First-principles data

| Formula | Space group | Case | Theory | Remark | Result |
|---|---|---|---|---|---|
| CsGdMgS3 | Cmcm | 155Gd Mössbauer spectrum | r2SCAN+rVV10 | - | δ(Gd) relative to the SmPd3 source 0.50 mm/s; Gd quadrupole coupling constant 4.22 mm/s; EFG tensor eigenvalue Vzz for Gd 9.60 ×10²¹ V/m²; electric field gradient asymmetry η at the gadolinium nucleus 0.58 |
| Te16Ti9 | P2/m | - | r2SCAN+rVV10 | - | total spin moment (SOC included) 1.44 μB per formula unit |
| brannerite-type CdV2O6 | C2/m | - | r2SCAN | - | average electron effective mass 2.60 mₑ |
| AuCaNSr2 | P4/mmm | - | r2SCAN+rVV10 | metallic, and in good metals electrons carry most of the heat | B/G 1.86; P-wave velocity VP 3.96 km s⁻¹; transverse acoustic velocity 2.22 km s⁻¹; mean acoustic wave velocity 2.47 km s⁻¹; Debye temperature θD 250 K; minimum lattice thermal conductivity 0.54 W/(m K) |
| O6OsRbTe | P312 | - | HSE06 | - | calculated Eg (direct) 2.11 eV |
| ZrCu4Al2 | P21/m | - | r2SCAN | - | mean atoms-in-molecules (AIM) charge on Zr 1.56 e; mean atoms-in-molecules (AIM) charge on Cu -1.07 e; mean atoms-in-molecules (AIM) charge on Al 1.36 e |
| PtSc3 | Cmcm | - | r2SCAN | - | net magnetic moment μ 0.3 Bohr magnetons per atom |
| AuCrTe4 | P2/m | - | r2SCAN+rVV10 | - | average Bader volume of Au 23.9 Å3; average Bader volume of Cr 12.5 Å3; average Bader volume of Te 32.4 Å3 |
| AgAu2F8K | I-4 | - | r2SCAN shifted to the HSE06 gap | - | direct absorption onset at α = 1 μm⁻¹ 3.16 eV; calculated energy difference ΔE (absorption onset minus band gap) 0.11 eV; direct absorption onset at α = 10 μm⁻¹ 3.17 eV; direct absorption coefficient at 589 nm 0.00 per μm; η_max of an ideal 0.5 μm thick solar cell (direct transitions only) 3.0 % |
| Ag3OF2 | Pnma | - | r2SCAN | - | average Bader volume of Ag 16.1 Å3; average Bader volume of O 11.0 Å3; average Bader volume of F 11.5 Å3 |
| LaMg2P2 | P-3m1 | - | r2SCAN | - | imaginary part of the dielectric constant due to interband transitions at 3 eV 7.5; imaginary part of the dielectric constant due to interband transitions at 5 eV 13 |
| Ag5BaCa4 | P4/mmm | - | r2SCAN | - | real part ε1 of the complex permittivity for 633 nm light -5.5; ε″(633 nm) 11 |
| C2CoFeLa | I-4m2 | - | r2SCAN | - | average Bader volume of La 19.6 Å3; average Bader volume of Fe 9.1 Å3; average Bader volume of Co 9.4 Å3; average Bader volume of C 11.3 Å3 |
| Ge3Ir4SnSr2 | P-4m2 | - | r2SCAN | - | number of electrons in occupied 5d states per Ir atom 8.2; mean energy of the filled iridium 5d states measured from the Fermi level -2.88 eV; number of electrons in occupied 5s states per Sn atom 1.4; mean energy of the filled tin 5s states measured from the Fermi level -8.14 eV; number of electrons in occupied 5p states per Sn atom 2.6; mean energy of the filled tin 5p states measured from the Fermi level -3.93 eV |
| Heusler ScPd2Sn | Fm-3m | - | r2SCAN | - | number of electrons in occupied 3d states per Sc atom 1.8; mean energy of the filled scandium 3d states measured from the Fermi level -2.63 eV; number of electrons in occupied 4d states per Pd atom 9.3; mean energy of the filled palladium 4d states measured from the Fermi level -3.50 eV; number of electrons in occupied 5s states per Sn atom 1.3; mean energy of the filled tin 5s states measured from the Fermi level -8.22 eV |
| As3La8NSe4 | R-3m | - | r2SCAN+rVV10 | - | number of electrons in occupied 5d states per La atom 1.9; mean energy of the filled lanthanum 5d states measured from the Fermi level -2.85 eV; number of electrons in occupied 4f states per La atom 0.2; mean energy of the filled lanthanum 4f states measured from the Fermi level -2.34 eV; number of electrons in occupied 4s states per As atom 1.4; mean energy of the filled arsenic 4s states measured from the Fermi level -10.54 eV |
| Mg3Rh4W | P4/mmm | - | r2SCAN | - | EFG tensor eigenvalue Vzz for W 8.32 ×10²¹ V/m²; electric field gradient asymmetry η at the tungsten nucleus 0.00 |
| ScCoGa2 | Pnma | - | r2SCAN | - | number of electrons in occupied 3d states per Sc atom 1.8; mean energy of the filled scandium 3d states measured from the Fermi level -2.06 eV; number of electrons in occupied 3d states per Co atom 8.0; mean energy of the filled cobalt 3d states measured from the Fermi level -1.65 eV; number of electrons in occupied 4s states per Ga atom 1.1; mean energy of the filled gallium 4s states measured from the Fermi level -6.98 eV |
| Co2GaTm6 | Immm | - | r2SCAN | - | elastic tensor component C11 115 GPa; elastic tensor component C12 39.0 GPa; elastic tensor component C13 42.7 GPa; elastic tensor component C22 109 GPa; elastic tensor component C23 33.5 GPa; elastic tensor component C33 113 GPa |
| Sc5CoNi2In2 | P4/mbm | - | r2SCAN | - | average Bader volume of Sc 12.1 Å3; average Bader volume of Co 26.2 Å3; average Bader volume of Ni 21.1 Å3; average Bader volume of In 29.0 Å3 |
| AlCuNiZr | F-43m | - | r2SCAN | - | elastic tensor component C11 210 GPa; elastic tensor component C12 125 GPa; elastic tensor component C44 66.8 GPa |
| MgO7P2V | P-1 | - | r2SCAN+U | - | elastic tensor component C45 -14.1 GPa; elastic tensor component C46 3.5 GPa; elastic tensor component C56 -2.5 GPa |
| Ga2La4Zn | R-3m | - | r2SCAN | - | real part ε1 of the complex permittivity for 633 nm light -3.1; ε″(633 nm) 19 |
| C16H14S2 | P-1 | - | r2SCAN+rVV10 | - | energy spacing of the two uppermost valence bands 0.13 eV |